Relaxed structures from a DFT study of a Ga vacancy near the interface of Al2O3 on In0.5Ga0.5As(110)

They can include metastable forms and reference structures, such as a clean host or a free molecule. Learned potentials proposed many of the starting structures, and made any amorphous part.

A periodic cell (Al120As108Ga59H8In48O180, charge +1), relaxed in HSE06:
523
Lattice="11.849 12.4576 0 -11.849 12.4576 0 0.4713 -0.3127 30.4117" pbc="T T T"
As 1.616 4.076 0.165
As -4.505 8.232 0.173
As 1.585 8.17 0.203
As 7.353 8.24 0.174
As 1.593 16.528 0.178
As 1.605 20.638 0.215
As -10.238 12.379 0.336
As 1.558 12.354 0.344
As -4.031 16.591 0.444
As 7.815 16.553 0.409
Ga 3.06 6.134 0.495
Ga 3.056 18.579 0.505
Ga 9.086 14.33 0.615
Ga -2.777 14.356 0.646
Ga -2.965 6.425 0.652
Ga -2.924 10.013 0.712
Ga 8.93 10.027 0.7
Ga -2.948 18.905 0.669
As -4.109 12.264 0.829
As 7.738 12.26 0.825
Ga -9.144 10.243 0.873
Ga 2.679 10.234 0.863
Ga -9.131 14.495 0.899
Ga 2.67 14.473 0.898
H -3.294 12.276 2.109
H 8.538 12.277 2.114
In 0.189 4.07 2.368
In 0.234 8.157 2.446
In 0.189 16.53 2.391
In -5.809 8.146 2.461
In 6.042 8.151 2.454
In 0.123 12.289 2.533
In 6.09 16.542 2.47
In -5.752 16.567 2.494
In 0.254 20.625 2.46
In 0.139 24.757 2.508
As -1.387 1.971 2.636
As -1.445 6.137 2.566
As 4.416 6.106 2.58
As -7.456 10.192 2.647
As 4.381 10.186 2.626
As -7.407 14.515 2.635
As 4.419 14.502 2.619
As -1.427 18.609 2.58
As 4.422 18.552 2.586
As -1.425 22.643 2.637
As -1.441 10.176 2.655
In -6.026 12.335 2.691
In 5.809 12.33 2.675
As -1.389 14.431 2.657
As 1.656 4.032 4.585
Ga -2.863 6.092 4.633
As -4.265 8.15 4.599
As 1.698 8.131 4.623
As 7.592 8.153 4.588
Ga 8.957 10.223 4.642
As -10.154 12.314 4.637
As 1.689 12.309 4.649
Ga 8.96 14.381 4.649
As -4.224 16.479 4.627
As 1.663 16.488 4.603
As 7.615 16.466 4.612
Ga -2.849 18.559 4.641
As 1.717 20.59 4.639
Ga 3.091 6.067 4.653
Ga -8.806 10.221 4.729
Ga -2.902 10.221 4.663
Ga 3.034 10.216 4.709
As -4.288 12.314 4.678
As 7.558 12.307 4.657
Ga -8.815 14.426 4.701
Ga -2.886 14.389 4.665
Ga 3.032 14.419 4.701
Ga 3.103 18.518 4.668
As -1.532 1.903 6.738
In 0.06 3.984 6.664
As -1.533 6.058 6.723
As 4.416 6.051 6.73
In -5.839 8.127 6.701
In 0.056 8.135 6.658
In 6.012 8.123 6.685
As -1.527 10.223 6.716
As 4.422 10.206 6.749
In 0.075 12.297 6.709
As -1.525 14.366 6.743
In -5.825 16.447 6.714
In 0.073 16.443 6.687
In 6.02 16.433 6.708
As -1.516 18.52 6.729
As 4.426 18.504 6.75
In 0.079 20.59 6.678
As -1.513 22.676 6.694
In 0.08 24.755 6.696
As -7.421 10.216 6.773
In -5.846 12.308 6.783
In 5.997 12.297 6.757
As -7.444 14.385 6.77
As 4.401 14.374 6.77
As 1.632 8.115 8.749
Ga 8.962 10.185 8.746
As 1.62 3.964 8.78
Ga -2.906 6.034 8.798
Ga 3 6.035 8.755
As -4.254 8.12 8.792
As 7.603 8.105 8.774
Ga -8.819 10.186 8.818
Ga -2.894 10.206 8.781
Ga 3.01 10.185 8.782
As -10.188 12.271 8.789
As 1.648 12.27 8.804
As 7.593 12.262 8.825
Ga 8.951 14.339 8.827
Ga -8.843 14.361 8.825
Ga -2.881 14.351 8.832
Ga 3 14.357 8.829
As -4.256 16.416 8.819
As 1.633 16.425 8.805
As 7.581 16.41 8.823
Ga -2.875 18.486 8.809
Ga 3.024 18.488 8.789
As 1.661 20.569 8.772
As -4.261 12.284 8.858
As 4.391 6 10.791
In 0.018 8.097 10.81
In 5.975 8.075 10.827
As 4.392 10.155 10.83
In 5.932 12.268 10.849
As 4.395 18.484 10.85
As -1.512 22.62 10.796
As -1.547 1.858 10.94
In 0.04 3.939 10.877
As -1.564 6.01 10.89
In -5.851 8.088 10.869
As -7.435 10.169 10.875
As -1.555 10.195 10.851
In 11.919 12.248 10.86
In -5.88 12.274 10.925
In 0.064 12.266 10.892
As -7.495 14.324 10.918
As -1.547 14.332 10.936
As 4.36 14.333 10.918
In -5.873 16.377 10.886
In 0.094 16.373 10.935
In 5.967 16.389 10.897
As -1.518 18.455 10.9
In 0.086 20.534 10.858
Ga 8.836 10.211 12.732
Ga 3.027 5.989 12.827
As 1.669 3.912 12.939
Ga -2.963 6.001 12.949
As 1.628 8.042 12.858
As 7.537 8.082 12.922
Ga 3.002 10.107 12.863
Ga -3.007 10.212 12.858
As -10.149 12.176 12.933
Ga -2.974 18.441 12.917
Ga 3.061 18.445 12.923
As -4.315 8.085 12.989
Ga -8.748 10.115 12.963
As 1.696 12.208 12.954
As 7.484 12.267 12.95
Ga -8.816 14.297 13.029
Ga -2.934 14.315 13.017
Ga 8.868 14.321 12.989
As 1.745 16.348 13.002
As -4.347 16.375 13.017
As 7.516 16.393 13.035
As 1.656 20.543 12.958
As -4.366 12.28 13.052
Ga 3.13 14.248 13.089
In -0.083 8.084 14.831
As -1.62 10.157 14.839
As 10.023 10.166 14.849
In 11.804 12.108 14.849
As 4.32 5.958 14.916
In -0.01 12.197 14.927
As -1.556 18.42 14.939
In -0.147 20.583 14.889
As -1.398 1.838 15.03
As -1.563 5.938 14.987
In 5.92 7.99 14.992
As 4.288 10.015 14.956
As -1.419 14.353 15.009
As 4.371 18.398 15.028
In 0.168 3.982 15.064
In -5.881 8.017 15.113
As -7.404 10.162 15.071
In 0.151 16.417 15.07
In 6.232 11.746 15.227
As 4.568 14.082 15.226
As -7.485 14.269 15.18
In 5.975 16.261 15.174
In -5.905 16.36 15.165
In -5.709 12.265 15.361
Ga 2.609 6.348 16.63
As 8.358 10.478 16.651
Ga 2.541 18.737 16.676
Ga -9.146 9.858 16.79
Ga 2.654 9.9 16.784
Ga -2.928 10.198 16.918
As -10.286 12.175 16.995
As 1.641 12.192 16.972
Ga 2.86 14.355 17.022
As -3.959 16.294 16.994
Ga -2.867 18.519 17.022
Ga -2.836 5.898 17.109
As 1.026 8.111 17.106
As 7.481 8.139 17.124
Ga -9.089 14.479 17.062
As 7.968 16.065 17.122
As 1.028 20.584 17.122
As -4.277 7.961 17.219
As 1.513 4.218 17.311
Ga -2.282 14.168 17.33
As 1.468 16.567 17.332
As -4.073 12.36 17.428
Ga 9.993 14.436 17.419
O 3.615 6.718 18.217
H -8.381 9.519 18.225
H 3.464 9.517 18.199
O -1.506 10.012 18.272
H -4.706 16.319 18.311
O 3.526 19.139 18.27
O -1.185 22.532 18.346
O -1.161 15.327 18.468
H 7.269 16.092 18.465
O -0.776 2.971 18.551
Al 11.45 11.557 18.576
O 10.546 13.083 18.816
O -1.9 18.112 18.836
O -1.865 5.558 18.909
O -8.402 13.985 18.903
O 3.374 13.963 18.901
O -1.363 12.987 18.967
O -6.806 16.648 19.105
O 4.995 16.602 19.113
Al -0.586 16.932 19.075
Al -0.407 4.593 19.25
Al -0.859 11.382 19.171
Al 3.904 8.073 19.346
Al 2.101 12.627 19.318
Al 3.893 5.454 19.382
Al -9.627 12.661 19.373
Al 3.829 17.855 19.411
Al 3.854 20.486 19.389
O 5.299 9.187 19.519
Al -4.789 8.493 19.644
O -6.587 9.128 19.579
O 5.912 11.967 19.553
Al 7.135 8.72 19.66
Al -2.098 9.158 19.727
O -3.785 9.925 19.679
Al -1.938 21.844 19.726
O 8.048 10.205 19.783
O 0.764 11.215 19.775
O -2.994 20.395 19.803
O 0.88 23.825 19.815
O -3.06 7.716 19.889
Al -0.696 14.331 19.942
Al -0.599 1.888 20.006
Al 4.031 15.215 19.97
Al -7.756 15.279 19.958
O -5.539 11.657 20.084
O 2.853 4.236 20.187
Al 4.897 10.782 20.211
O -8.553 11.325 20.219
O 3.178 11.307 20.195
O 1.091 13.872 20.25
O 2.812 16.635 20.223
Al -2.823 18.741 20.223
O 1.18 1.467 20.284
Al -2.854 6.088 20.287
O 2.292 8.401 20.269
O 2.309 20.915 20.317
O 0.703 5.739 20.387
O 4.594 6.734 20.397
Al -6.908 10.665 20.391
O -5.851 14.881 20.404
Al -5.532 16.62 20.357
Al 6.238 16.562 20.389
O 0.735 18.245 20.421
O 4.557 19.137 20.419
O -4.5 5.46 20.527
Al 1.895 10.128 20.506
O 5.968 14.851 20.455
O -4.465 18.038 20.47
Al 1.926 22.647 20.553
O -0.555 8.588 20.655
O -1.772 10.8 20.739
Al -5.497 13.239 20.75
Al 6.312 13.174 20.652
O -0.907 16.143 20.722
O -0.895 3.649 20.812
Al -3.739 11.267 20.751
O -0.498 21.072 20.766
Al 0.812 7.463 20.86
Al 0.839 19.929 20.907
O 10.153 10.778 20.971
Al 8.474 11.236 21.08
O 8.042 12.985 21.104
O -3.772 13.065 21.094
O -5.111 8.017 21.418
O 6.799 8.118 21.403
Al 1.746 4.714 21.473
Al 5.961 6.518 21.526
Al 1.68 17.158 21.477
Al -5.95 6.431 21.569
O 10.658 13.645 21.627
O 3.555 14.647 21.643
O -8.222 14.729 21.637
O -1.18 13.715 21.653
Al 1.953 1.894 21.797
Al 1.859 14.319 21.765
O -6.366 17.126 21.839
O -2.001 18.53 21.839
O -2.014 5.986 21.891
Al -0.646 10.013 21.944
O 5.398 17.086 21.862
O 5.073 10.311 21.983
O 5.286 12.923 22.026
O 1.206 9.985 22.127
O -6.827 10.256 22.145
O -6.58 12.952 22.06
Al -0.572 22.456 22.065
Al 9.003 13.906 22.228
Al -2.824 13.961 22.221
Al -1.637 16.785 22.202
O 1.278 22.518 22.193
Al -1.643 4.261 22.284
O -4.063 10.558 22.391
O 1.231 3.313 22.495
O 1.154 15.735 22.491
Al -5.348 9.316 22.577
Al 6.525 9.417 22.577
O 7.826 10.634 22.599
O 8.76 15.633 22.623
O -3.09 15.699 22.588
O 2.692 5.541 22.683
O 0.604 7.114 22.672
O 2.635 17.97 22.717
O 0.616 19.613 22.73
O -10.339 13.04 22.914
O 1.416 13.033 22.931
Al 4.853 14.469 22.949
Al -0.283 0.473 22.971
Al -1.181 7.212 22.992
Al -0.381 12.946 23.027
Al -6.973 14.51 22.978
Al -1.172 19.716 23.002
O 5.219 6.718 23.11
Al 4.746 11.662 23.142
O -1.395 8.939 23.16
Al -7.049 11.693 23.246
O 5.188 19.131 23.155
Al 4.405 5.132 23.296
O -0.788 11.302 23.267
Al 4.326 17.556 23.317
O -1.347 21.428 23.291
O 11.149 11.34 23.394
O -0.661 4.456 23.715
Al 1.969 9.712 23.686
O -2.879 12.974 23.691
O -0.705 16.927 23.682
O 2.908 8.246 23.815
O 9.005 13.014 23.765
Al 2.002 22.205 23.768
Al 2.009 6.684 23.896
Al -3.857 11.465 23.94
O 6.438 14.438 23.89
O -5.352 14.499 23.869
Al 1.987 19.15 23.922
O 2.916 20.718 23.874
O 4.296 15.93 24.004
O -7.512 15.966 24.003
O 3.22 10.933 24.075
O 4.082 13.239 24.109
O -7.704 13.28 24.142
Al 7.587 15.748 24.125
Al -4.221 15.844 24.101
O -0.519 1.68 24.242
O -5.677 8.783 24.198
O 6.137 8.819 24.176
O -8.617 11.004 24.157
Al 7.904 11.597 24.241
O 6.154 11.686 24.173
O -5.554 11.768 24.186
Al 0.591 3.113 24.252
O -0.656 14.09 24.333
Al 0.467 15.532 24.253
Al 4.557 7.74 24.367
Al 4.551 20.166 24.411
Al -9.442 13.075 24.473
Al 2.341 13.11 24.454
O -1.675 6.774 24.617
Al -1.112 10.099 24.572
O -1.713 19.217 24.603
O 6.954 17.221 24.654
O -4.928 17.274 24.652
Al -1.101 22.605 24.675
O 2.137 2.311 24.912
O 3.654 6.096 24.877
O 0.712 9.744 24.887
O -2.954 10.349 24.939
O 2.064 14.776 24.929
O 3.621 18.54 24.906
O 8.909 10.383 25.04
O 0.742 22.235 24.973
Al 9.787 13.924 25.113
Al -2.321 13.814 25.21
Al -0.599 17.864 25.237
Al -0.567 5.398 25.254
Al 5.82 13.074 25.285
Al -5.8 13.206 25.26
O 8.864 15.405 25.33
O -3 15.454 25.335
O 0.953 6.45 25.374
O 0.928 18.915 25.394
Al -8.093 15.328 25.54
Al 3.69 15.335 25.541
O 0.304 3.895 25.832
O 0.242 16.361 25.82
Al -5.262 8.538 25.909
Al 6.562 8.564 25.887
Al 3.307 11.062 25.904
O 7.546 12.756 25.898
O -4.089 12.998 25.937
Al -8.491 11.109 26.003
O 2.068 12.32 25.996
O -9.74 12.359 26.048
O -4.308 19.529 26.048
O -4.293 7.037 26.061
Al -2.544 7.069 26.144
O -6.992 8.207 26.132
O 4.828 8.236 26.102
Al -2.558 19.539 26.136
O -1.056 10.342 26.349
O -6.877 11.525 26.309
O 4.885 11.542 26.317
O -6.802 14.322 26.324
O 4.928 14.289 26.333
Al -4.982 17.833 26.285
Al 6.874 17.797 26.276
O -1.042 22.81 26.469
Al 3.815 5.683 26.611
Al 3.805 18.129 26.638
O 3.033 4.054 26.705
O -1.615 5.684 26.738
Al 0.662 9.98 26.747
O 2.993 16.515 26.714
O -1.629 18.16 26.744
O 2.523 9.757 26.784
Al -2.835 10.142 26.766
Al 8.99 10.125 26.829
O 10.169 13.899 26.8
Al 0.699 22.449 26.813
O -4.675 9.859 26.911
O 7.122 9.86 26.937
O -1.744 13.931 26.86
O 2.568 22.242 26.852
O 5.396 5.514 27.079
Al 1.204 6.858 27.134
Al 9 15.525 27.123
Al -2.844 15.571 27.14
O 5.395 17.925 27.06
Al 1.21 19.317 27.143
Al 1.37 3.718 27.238
Al 1.321 16.174 27.208
O -2.378 8.406 27.271
O -2.39 20.854 27.289
O 2.917 7.014 27.414
O 2.928 19.48 27.433
Al 3.74 8.617 27.481
O -4.101 16.822 27.475
O 7.756 16.784 27.463
Al 3.78 21.078 27.514
O 0.318 8.313 27.571
Al 7.848 12.781 27.645
O 0.338 20.772 27.603
Al -6.047 10.782 27.682
Al 5.725 10.774 27.688
Al -3.884 12.854 27.701
O 0.981 2.029 27.803
Al -10.045 12.839 27.823
Al 1.754 12.829 27.762
O 0.943 14.481 27.777
O 0.767 5.305 27.936
O 0.508 11.505 27.927
O 0.765 17.765 27.936
O -2.74 11.513 27.954
O 9.055 11.521 27.974
O 0.546 23.983 27.964
Al -6.854 13.712 28.073
Al 4.913 13.704 28.088
Al -0.731 1.886 28.207
Al -0.757 14.362 28.234
O 8.034 14.434 28.155
O -1.436 3.526 28.273
Al -0.973 5.231 28.327
O -5.518 12.386 28.279
O 6.236 12.367 28.311
O -8.416 13.046 28.279
O 3.349 13.053 28.304
O -3.779 14.501 28.251
O -1.431 16.015 28.3
Al -0.971 17.714 28.33
O -7.053 9.621 28.473
O 4.716 9.619 28.47
Al -1.168 8.276 28.611
Al -1.163 20.74 28.614
Al 10.731 11.511 28.724
Al -1.104 11.513 28.782
Al -4.873 15.82 28.841
Al 6.971 15.77 28.807
O -6.391 15.077 29.001
O 5.441 15.063 28.989
O -1.334 6.62 29.328
O -1.323 19.092 29.347
O -1.264 9.837 29.477
O -1.147 13.206 29.488
O 10.699 13.199 29.458
O -1.274 22.309 29.463
H 4.599 5.835 29.752
H 4.589 18.272 29.756
